Au (001) in contact with anti-CdI2-structured Nb2C (01−12) | r2SCAN+rVV10 | interfacial cleavage energy: 3.42 J m-2 | min(W_sep, 2γ_metal): 2.79 J m-2 | contact angle: 0 deg | separation between the metal and substrate slabs: 1.77 Å
GaN with a Sm0.7B0.3O1.5 overlayer | r2SCAN with hybrid band edges (remark: a learned potential made the glass; 4f levels left out) | valence band offset of GaN with respect to Sm0.7B0.3O1.5: 1.092 eV